formula & space group & case & theory & remark & result \\
\hline
wurtzite-structure Al$_{0.75}$Sc$_{0.25}$N with 8.33% of its cation sites occupied by La & - & (0001) film, -2% biaxial strain, one Al$_{32}$Sc$_{12}$La$_{4}$N$_{48}$ SQS & r²SCAN+rVV10 & - & Al effective coordination number 4.0; average length of bonds to Al 1.898 Å; La effective coordination number 4.0; average length of bonds to La 2.305 Å; Sc effective coordination number 3.9; average length of bonds to Sc 2.075 Å \\
amorphous In-Zn oxide (In:Zn = 5:1) & - & Zn atom (bonded to 3 O; to 4 O without the defect; 1.71 Å from the defect) at an O vacancy (charge 0; the missing O was bonded to 1 In and 2 Zn; nearest metals In at 1.7 Å, Zn at 1.7 Å, Zn at 2.6 Å, In at 3.5 Å and In at 3.6 Å) & LAK on r²SCAN geometries & such values missed their lab check; a learned potential made the glass & ⁶⁷Zn quadrupolar coupling constant C_Q 18.3 MHz \\
CH$_{4}$ on 4H-polytype SiC(0001) whose top Si atoms each carry one OH & - & adsorbed as the whole molecule, 1.02 per square nanometre & HSE06-D3//r²SCAN+rVV10 & not checked against measurements; an idealized termination & adsorption energy, defined as E(adsorbate/surface) − E(surface) − E(free adsorbate) -0.13 eV \\
Si–N bond cleavage in the silicon nitride cluster model Si(NHSiH$_{3}$)$_{3}$-NH$_{2}$ by HF with H$_{3}$PO$_{4}$ in aqueous solution & - & with 3 extra water molecules treated explicitly, 1 mol L⁻¹ preassembled etchant, via an associative pathway & ωB97M-V/C-PCM//B3LYP-D4 & this method missed its lab check & relative free energy ΔG of the adduct INT3 at 25 °C with the separated reactants as reference -42.3 kJ/mol; TS4 Gibbs energy ΔG referenced to the separate reactants at 25 °C (Si–O bond rupture) 0.1 kJ/mol; ΔG(INT4) vs. separated reactants (adduct, 25 °C) -44.1 kJ/mol; ΔG (separated reactants → TS5, H transfer, T = 25 °C) -27.1 kJ/mol; ΔG(INT5, adduct) at 25 °C relative to separated reactants -28.2 kJ/mol; ΔG(TS6, Si–N cleavage) vs. separated reactants at 25 °C -15.9 kJ/mol \\
Si–N bond-breaking reaction of Si(OH)$_{3}$-N(SiH$_{3}$)$_{2}$ (a cluster representing silicon nitride) with HF and acetic acid in water & - & with 3 extra water molecules treated explicitly, 1 mol L⁻¹ preassembled etchant, via an associative pathway & r²SCAN-D4/SMD//B3LYP-D4 & this method missed its lab check; the change with temperature is unreliable; ωB97M-V's Si-N barriers are far below those from measured etch rates & log10(k$_{Eyring}$/s⁻¹) per bond at 80 °C with 1 mol/L pre-associated etchant 3.0 \\
oxygen vacancy (V_O) close to the interface between amorphous ZrO$_{2}$ and amorphous Al$_{2}$O$_{3}$ & - & d = 5.4 Å from interface 1 into a-ZrO$_{2}$, local coordination 3 × Zr & r²SCAN & one site in one model; a metastable level in HSE06; the glass itself may hold the carrier; the same calculation in HSE06 missed its lab check & (+1/0) charge transition level above the VBM of amorphous ZrO$_{2}$ 3.33 eV \\
polar orthorhombic (Pca21) HfO2 with Ti on 3.12% of the cation sites & - & stress-free, one quasi-random Hf31TiO64 cell, single domain, axis 1 the long one and 3 along the polarization as counted from fluorite & r²SCAN & not checked against measurements & 33 component of the piezoelectric stress tensor e -1.43 C/m²; 31 component of the piezoelectric stress tensor e -2.27 C/m²; 32 component of the piezoelectric stress tensor e -1.68 C/m²; 15 component of the piezoelectric stress tensor e -0.40 C/m²; 24 component of the piezoelectric stress tensor e 0.62 C/m² \\
a Si dangling bond (backed by two Si and one O) near the interface of Al-doped HfO2/SiO2 on Si(001) & - & 0.5 Å into the Si from interface 4, the lower (001) face of Si against SiO2 & TASK & one site in one model; shallow levels aren't counted & charge state of lowest formation energy with E$_{F}$ at the silicon valence band edge 0.00 e; stable charge state with the Fermi level at the conduction band minimum of Si -1 e \\
gas-phase reaction Ti(NEt2)4 → Ti(NEt2)3 + NEt2 & - & - & r²SCAN-D4//PBE0-D3(BJ) & not checked against measurements & bond dissociation energy at 298 K (as an enthalpy) 313.2 kJ/mol \\
amorphous indium gallium zinc oxide with an atomic ratio of In:Ga:Zn = 3:1:1 & - & Zn atom (bonded to 5 O; 3.97 Å from the defect) at interstitial H (charge -1; as a hydroxyl; nearest metals In at 2.5 Å, Zn at 2.7 Å, In at 2.7 Å, In at 2.8 Å and Zn at 3.1 Å) & LAK on r²SCAN geometries & such values missed their lab check; a learned potential made the glass; it may ionize in a larger cell; metals trap two of the electrons, and in HSE06 such forms are almost never as stable as charge +1 & ⁶⁷Zn quadrupolar coupling constant C_Q -18.5 MHz \\
CO adsorbate on a bare silicon (100) substrate, p(2×2) buckled-dimer surface & - & adsorbed as the whole molecule, 0.85 per square nanometre & r²SCAN+rVV10 & - & shortest C-Si bond length between adsorbate and surface 1.85 Å; maximum change in C–O bond length upon adsorption 0.011 Å \\
IrO$_{2}$ (iridium(IV) oxide) & P4$_{2}$/mnm & solute Ru atoms, chemical potentials bounded by the elemental phases or spontaneous vacancy formation, competing compounds not considered & PBEsol on r²SCAN geometries & not checked against measurements & Q$_{int}$ (equilibrium, Ir-rich, from the most stable site) 5.85 eV; Q$_{int}$ (equilibrium, O-rich, from the most stable site) 8.50 eV \\
free-standing ($\bar{1}$11) slab of monoclinic (P21/c) Hf$_{0.5}$Zr$_{0.5}$O$_{2}$ with 3 cation layers & - & Hf/Zr alternating plane by plane, lateral cell relaxed, areas of the unrelaxed cut, unpassivated & HSE06 on r²SCAN+rVV10 geometries & not checked against measurements & surface formation energy (mean of both faces) 1.03 J/m2; energy with respect to the bulk monoclinic (P21/c) phase 471.9 meV per cation; unsigned vacuum potential jump ΔV$_{vac}$ between opposite faces 0.00 eV \\
β-LiSn & I41/amd & r2SCAN structure & PBEsol & - & ⟨v$_{F}$⟩ 9.01 ×10⁵ m/s \\
bare ruthenium(0001) & - & reaction HfI4 → HfI3* + I* at a full inhibitor layer of butanethiol (bound by BuSH → C4H9S* + ½ H2; 5.7 per nm²), less one molecule per cell,, 10 Pa gas pressure, 1.57 nm² cell & transition-state theory on r²SCAN+rVV10 & not checked against measurements; from a constrained structure, not a true saddle; the top may be a constrained point on the way into the layer; with estimated vibrations & log10 of the attempt frequency for reaction from the adsorbed state in s⁻¹ at 250 °C 12.7; log10 of the rate constant from the adsorbed state in s⁻¹ at 250 °C -12.7 \\
wurtzite-structure Al$_{0.75}$Sc$_{0.25}$N with 12.5% of its cation sites occupied by Gd & - & fully relaxed, single Al$_{30}$Sc$_{12}$Gd$_{6}$N$_{48}$ SQS, single domain & r²SCAN & the same calculation in r2SCAN+rVV10 missed its lab check & piezoelectric coefficient d$_{33}$ 20.4 pm/V; piezoelectric coefficient d$_{31}$ -7.9 pm/V; piezoelectric coefficient d$_{15}$ -3.1 pm/V; effective thin-film piezoelectric constant d33,f, clamped in plane, along c 11.24 pm/V \\
electron-induced heterolytic cleavage ZrH$_{2}$F → ZrH$_{2}$⁺ + F⁻ in the gas phase & - & - & B2GP-PLYP-D3(BJ)//ωB97X-D3(BJ) & not checked against measurements & thermochemical threshold E$_{th}$(0 K) 10.55 eV \\
O vacancy in amorphous In–Ga–Zn–O with a cation ratio In:Ga:Zn of 4:1:1 & - & simulation cell of 174 atoms, sample ID 4 & r²SCAN & a learned potential made the glass; not checked against measurements & mean energy over all O sites relative to the most stable form found, charge +2, each only locally relaxed 1.54 eV; standard deviation of the site-resolved energy over all O sites for q = +2, each only locally relaxed 0.70 eV \\
the gas-phase protolysis Pt(MeCp)(CH3)3 + HI → Pt(CH3)3I + MeCpH & - & MeCpH: 1-methylcyclopentadiene & ωB97X-D3(BJ) & - & activation entropy at 298 K and 1 bar relative to the separated reactants on the singlet surface -157.0 J/(mol K); ZPE(TS) − ΣZPE(isolated reactants) for the singlet path 2.7 kJ/mol \\
a Si vacancy near the interface of SiO2 on 4H-SiC(11-20) & - & 3.8 Å into the 4H-SiC from interface 2, at a site bonded to 4 C & HSE06 & one site in one model; this method missed its lab check & E$_{vert}$(-1 → -2) − E$_{V}$ in 4H-SiC 2.70 eV; reorganization energy in the final charge state, q = -1 → -2 0.40 eV; E$_{vert}$(-2 → -1) − E$_{V}$ in 4H-SiC 1.94 eV; reorganization energy in the final charge state, q = -2 → -1 0.36 eV; configuration-coordinate difference ΔQ between the -1 and -2 charge states 1.0 amu^½ Å \\
gas-phase DEA channel GeH$_{3}$(NCO) + e⁻ → GeH$_{3}$⁻ + NCO & - & - & B2GP-PLYP-D3(BJ)//ωB97X-D3(BJ) & not checked against measurements & thermochemical threshold E$_{th}$(0 K) 2.79 eV \\
w-aluminium nitride & - & C interstitial (C$_{\mathrm{i}}$), charge +1, spin 1/2, about Cs symmetry, nucleus: Al with 4 N at 1.86 to 1.90 Å, 4.46 Å from the atom with the most spin, mean of 2 alike & PBEsol on HSE06 geometries & - & site spin magnetisation (Voronoi-cell integration) 0.003 electrons \\
bare Mo(110) & - & ordered monolayer of the thiol C6H6S (R-SH → RS* + ½ H2, R = phenyl), 3.58 molecules per nm², 1 per cell & optB88-vdW on rev-vdW-DF2 geometries & this kind of calculation missed its lab check; such changes were mostly too negative; noisy by about 0.05 eV & work function shift ΔΦ on coating -1.11 eV \\
H/Si(001)-(2×1), H-covered everywhere but the reaction site & - & reaction F* + H* → HF(g) (recombinative desorption) at the two atoms of one dimer (Ge-F and Ge-H), A = 2.36 nm² per surface cell & r²SCAN+rVV10 & not checked against measurements & energy of reaction to the separated products 1.89 eV; reaction energy to the adsorbed products, before desorption 1.56 eV; ΔE$_{des}$ of the gaseous product 0.33 eV \\